Computed values

Calculations on MgPb3Se4 (space group P-43m) with PET-OMAD-S (machine-learned potential) yield an enthalpy of formation of -0.49 eV per atom. With hybrid DFT (HSE06), we obtain for Pb₂BiTaO₆ (space group No. 25) (remark: doubtful: it includes the strain energy of another functional's geometry) an enthalpy of formation of -1.69 eV per atom. Calculations on HfNbMn₃Ge₄ (space group No. 42) with BEEF-vdW (remark: doubtful: it includes the strain energy of another functional's geometry) yield an enthalpy of formation of -0.25 eV per atom. Calculations on Ag2ZnSnS4 (space group I-42m) with DFT (r2SCAN) yield an enthalpy of formation of -0.48 eV per atom. With MS0, we obtain for SrPd2GaP (space group I4mm) (remark: doubtful: it includes the strain energy of another functional's geometry) an enthalpy of formation of -0.81 eV per atom. Calculations on CsZnAs₃O₆ (space group No. 146) with DFT (PBEsol) yield an enthalpy of formation of -1.36 eV per atom. With rSCAN, we obtain for Ca3In3Sn2VO14 (space group P321) (remark: doubtful: it includes the strain energy of another functional's geometry) an enthalpy of formation of -2.19 eV per atom. Calculations on TiSnPt₃Se₁₀ (space group No. 156) with DFT-LDA (remark: doubtful: it includes the strain energy of another functional's geometry) yield an enthalpy of formation of -0.49 eV per atom. Calculations on SrPS₄ (space group No. 2) with hybrid DFT (HSE06) (remark: doubtful: it includes the strain energy of another functional's geometry) yield an enthalpy of formation of -0.98 eV per atom. With DFT (PBEsol), we obtain for Au₆InGe (space group No. 139) an enthalpy of formation of -0.06 eV per atom. With DFT (PBEsol), we obtain for LiAlC (space group No. 194) an enthalpy of formation of 0.07 eV per atom. With SCAN+rVV10, we obtain for PdTeSe (space group No. 31) an enthalpy of formation of -0.31 eV per atom. Calculations on RhNi₇ (space group No. 225) with hybrid DFT (HSE06) yield an enthalpy of formation of -0.14 eV per atom. With optB88-vdW, we obtain for TaMo₃Pt₂Co₂ (space group No. 42) (remark: doubtful: it includes the strain energy of another functional's geometry) an enthalpy of formation of -0.22 eV per atom. With TM, we obtain for Pt₆SiSb (space group No. 123) an enthalpy of formation of -0.27 eV per atom. With WC, we obtain for CoGaGe (space group No. 129) (remark: doubtful: it includes the strain energy of another functional's geometry) an enthalpy of formation of -0.26 eV per atom. Calculations on FeAu (space group P4/mmm) with DFT (PBEsol) yield an enthalpy of formation of 0.17 eV per atom. With hybrid DFT (HSE06), we obtain for Ta₄SnC₂As (space group No. 187) an enthalpy of formation of -0.59 eV per atom. With DFT (r2SCAN), we obtain for Ti₂Co₃Rh₃ (space group No. 166) an enthalpy of formation of -0.34 eV per atom. With PET-MAD-S 1.6 (machine-learned potential), we obtain for Li4IrAuIn2 (space group P-6m2) an enthalpy of formation of -0.33 eV per atom. Calculations on ZnTiF₆ (space group No. 148) with PET-MAD-S 1.6 (machine-learned potential) yield an enthalpy of formation of -3.30 eV per atom. With DFT (PBEsol), we obtain for ScRhNiSn (space group No. 216) an enthalpy of formation of -0.72 eV per atom. With AM05, we obtain for LaHfNO₂ (space group No. 51) (remark: doubtful: it includes the strain energy of another functional's geometry) an enthalpy of formation of -2.70 eV per atom. Calculations on PbCdTe₂ (space group No. 123) with BEEF-vdW yield an enthalpy of formation of -0.07 eV per atom. Calculations on Nb₂Ru (space group No. 139) with PET-OMAD-S (machine-learned potential) yield an enthalpy of formation of -0.17 eV per atom. With DFT (PBEsol), we obtain for La4BiTe3 (space group Cmmm) an enthalpy of formation of -1.48 eV per atom. With DFT (PBEsol), we obtain for Pb₃HgTe₄ (space group No. 1) an enthalpy of formation of -0.27 eV per atom. With DFT (r2SCAN), we obtain for Ag₉Cu (space group No. 83) an enthalpy of formation of 0.04 eV per atom. With DFT-LDA, we obtain for Mg₂SnCdSe₄ (space group No. 12) (remark: doubtful: it includes the strain energy of another functional's geometry) an enthalpy of formation of -0.83 eV per atom. Calculations on HfTaCN (space group P3m1) with OFR2 (remark: doubtful: it includes the strain energy of another functional's geometry) yield an enthalpy of formation of -0.85 eV per atom. Calculations on LaAu₅ (space group No. 191) with DFT (PBEsol) yield an enthalpy of formation of -0.46 eV per atom. Calculations on Be4CdSnS6 (space group P2/m) with optB86b-vdW (remark: doubtful: it includes the strain energy of another functional's geometry) yield an enthalpy of formation of -0.59 eV per atom.